First-principles data

MACE-MPA-0 (machine-learned potential) gives tetragonal Ta$_{6}$RhSb (space group P$\bar{4}$m2, No. 115) (2 + 2 superlattice) a G$_{VRH}$ of 76.63 GPa, a modulus of elasticity (Hill average) of 208.9 GPa, a Hill-averaged Poisson ratio of 0.363, a longitudinal sound speed in the polycrystalline material of 4.816 km s⁻¹, a polycrystalline shear wave velocity of 2.234 km s⁻¹ and a Debye temperature from elastic wave velocities of 287.4 K. PET-OMAD-S (machine-learned potential) predicts that BaCaSTe (space group P21/m) has a G$_{VRH}$ of 24.81 GPa, a modulus of elasticity (Hill average) of 62.09 GPa, a maximum zone-centre phonon frequency ω$_{max}$ of the modelled cell of 209.0 cm^-1, a Hill-averaged Poisson ratio of 0.251, a longitudinal sound speed in the polycrystalline material of 4.082 km s⁻¹ and a polycrystalline shear wave velocity of 2.353 km s⁻¹. SevenNet-l3i5 (machine-learned potential) predicts that rhombohedral V$_{2}$Co$_{3}$Rh$_{3}$ (space group R$\bar{3}$m, No. 166) (1 + 1 superlattice) has a G$_{VRH}$ of 89.38 GPa, a modulus of elasticity (Hill average) of 236.5 GPa, a Hill-averaged Poisson ratio of 0.323, a longitudinal sound speed in the polycrystalline material of 5.965 km s⁻¹, a polycrystalline shear wave velocity of 3.050 km s⁻¹ and a Debye temperature from elastic wave velocities of 436.1 K. PET-OMat-S (machine-learned potential) predicts that orthorhombic YCoFeSiGe (space group Pmn2$_{1}$, No. 31) (2 + 2 superlattice) has a G$_{VRH}$ of 81.88 GPa, a modulus of elasticity (Hill average) of 204.2 GPa, a Hill-averaged Poisson ratio of 0.247, a longitudinal sound speed in the polycrystalline material of 6.087 km s⁻¹, a polycrystalline shear wave velocity of 3.529 km s⁻¹ and a Debye temperature from elastic wave velocities of 468.9 K. PET-OMAD-S (machine-learned potential) gives monoclinic Cu$_{2}$C$_{2}$N$_{2}$SeS (space group Pm, No. 6) (1 + 1 superlattice) a G$_{VRH}$ of 15.86 GPa, a modulus of elasticity (Hill average) of 42.99 GPa, a Hill-averaged Poisson ratio of 0.355, a longitudinal sound speed in the polycrystalline material of 4.565 km s⁻¹, a polycrystalline shear wave velocity of 2.165 km s⁻¹ and a Debye temperature from elastic wave velocities of 277.8 K. SevenNet-0 (machine-learned potential) gives orthorhombic MgZnSn$_{2}$Sb$_{4}$ (space group P222$_{1}$, No. 17) (2 + 2 superlattice) a G$_{VRH}$ of 9.08 GPa, a modulus of elasticity (Hill average) of 25.36 GPa, a Hill-averaged Poisson ratio of 0.397, a longitudinal sound speed in the polycrystalline material of 3.277 km s⁻¹, a polycrystalline shear wave velocity of 1.357 km s⁻¹ and a Debye temperature from elastic wave velocities of 140.7 K. PET-OMat-S (machine-learned potential) predicts that tetragonal HfInN$_{2}$ (space group P4/mmm, No. 123) (1 + 1 superlattice) has a G$_{VRH}$ of 61.27 GPa, a modulus of elasticity (Hill average) of 165.6 GPa, a Hill-averaged Poisson ratio of 0.351, a longitudinal sound speed in the polycrystalline material of 5.029 km s⁻¹, a polycrystalline shear wave velocity of 2.407 km s⁻¹ and a Debye temperature from elastic wave velocities of 346.2 K. r²SCAN gives tetragonal germanium(IV) selenide (space group I$\bar{4}$2d, No. 122) a G$_{VRH}$ of 12.93 GPa, a modulus of elasticity (Hill average) of 31.88 GPa, a single-crystal elastic constant C11 of 37.12 GPa, a single-crystal elastic constant C12 of -0.09 GPa, a single-crystal elastic constant C13 of 21.01 GPa and a single-crystal elastic constant C33 of 37.21 GPa. Experimentally, GeSe2 (amorphous) has a shear modulus of 11 GPa and a Young's modulus of 27.5 GPa. PET-MAD-S 1.6 (machine-learned potential) predicts that monoclinic Sc$_{4}$Zn$_{2}$SeS (space group C2/m, No. 12) (2 + 2 superlattice) has a G$_{VRH}$ of 44.16 GPa, a modulus of elasticity (Hill average) of 111.3 GPa, a Hill-averaged Poisson ratio of 0.260, a longitudinal sound speed in the polycrystalline material of 5.478 km s⁻¹, a polycrystalline shear wave velocity of 3.119 km s⁻¹ and a Debye temperature from elastic wave velocities of 384.9 K. PET-OMat-S+D3(BJ) (machine-learned potential) gives wurtzite magnesium monoxide a G$_{VRH}$ of 42.00 GPa, a modulus of elasticity (Hill average) of 112.2 GPa, a single-crystal elastic constant C11 of 190.1 GPa, a single-crystal elastic constant C12 of 102.1 GPa, a single-crystal elastic constant C13 of 96.52 GPa and a single-crystal elastic constant C33 of 110.6 GPa. Experimentally, MgO (Fm-3m) has a shear modulus of 130.8 GPa. Experimentally, MgO (phase not stated) has a Young's modulus of 310 GPa (single crystal, 298 K, whisker, along whisker axis). MACE-MPA-0 (machine-learned potential) predicts that MoWIr2Co4 (space group #8) (2/2 SL) has a G$_{VRH}$ of 146.7 GPa, a modulus of elasticity (Hill average) of 375.9 GPa, a Hill-averaged Poisson ratio of 0.281, a longitudinal sound speed in the polycrystalline material of 5.740 km s⁻¹, a polycrystalline shear wave velocity of 3.170 km s⁻¹ and a Debye temperature from elastic wave velocities of 449.6 K. PET-OMat-S (machine-learned potential) predicts that TaVNi6 (space group P21/m) (2 + 2 superlattice) has a G$_{VRH}$ of 88.10 GPa, a modulus of elasticity (Hill average) of 232.4 GPa, a Hill-averaged Poisson ratio of 0.319, a longitudinal sound speed in the polycrystalline material of 5.666 km s⁻¹, a polycrystalline shear wave velocity of 2.921 km s⁻¹ and a Debye temperature from elastic wave velocities of 428.4 K. SevenNet-0 (machine-learned potential) gives Pd5Pt5Ru2 (space group Pmmm) (1 + 1 superlattice) a G$_{VRH}$ of 45.67 GPa, a modulus of elasticity (Hill average) of 126.8 GPa, a Hill-averaged Poisson ratio of 0.389, a longitudinal sound speed in the polycrystalline material of 4.036 km s⁻¹, a polycrystalline shear wave velocity of 1.722 km s⁻¹ and a Debye temperature from elastic wave velocities of 233.1 K. GGA-PBEsol predicts that trigonal Sr$_{3}$Ca$_{3}$Sn$_{2}$O (space group P$\bar{3}$m1, No. 164) (2 + 2 superlattice) has a G$_{VRH}$ of 22.45 GPa, a modulus of elasticity (Hill average) of 55.60 GPa, a single-crystal elastic constant C11 of 77.03 GPa, a single-crystal elastic constant C12 of 17.78 GPa, a single-crystal elastic constant C13 of 12.53 GPa and a single-crystal elastic constant C33 of 78.99 GPa. PET-OMat-S (machine-learned potential) predicts that tetragonal Fe$_{6}$AlGa (space group P4/mmm, No. 123) (1 + 1 superlattice) has a G$_{VRH}$ of 43.99 GPa, a modulus of elasticity (Hill average) of 117.5 GPa, a Hill-averaged Poisson ratio of 0.336, a longitudinal sound speed in the polycrystalline material of 4.846 km s⁻¹, a polycrystalline shear wave velocity of 2.408 km s⁻¹ and a Debye temperature from elastic wave velocities of 353.3 K. EAM (force field) predicts that trigonal Ni$_{2}$Au (space group P$\bar{3}$m1, No. 164) has a G$_{VRH}$ of 35.65 GPa, a modulus of elasticity (Hill average) of 97.92 GPa, a single-crystal elastic constant C11 of 185.0 GPa, a single-crystal elastic constant C12 of 103.8 GPa, a single-crystal elastic constant C13 of 95.29 GPa and a single-crystal elastic constant C33 of 202.0 GPa.